hydroxylated wurtzite ZnO(0001) with a bridging OH density of 5.6 × 10¹⁴ cm⁻², surface O atom (bonded to H and Zn, and to In of the adsorbate; 0.6 Å above the adsorbate-free surface's top heavy atom) beside the adsorbed product of the step O-In(NMe2)2* + H2O → O-In(NMe2)(OH)* + HNMe2 (earlier: In(NMe2)3 monomer binds at O-H and loses NMe2 as HNMe2), coverage 0.92 per nm² / r²SCAN ΔSCF on r²SCAN+rVV10 geometries (remark: its lab check passed, but had no case like this; the slab has an unscreened polarization field; the product may have lower forms) / final-state (screening) part of the O 1s shift (relative to the substrate's own line) 1.21 eV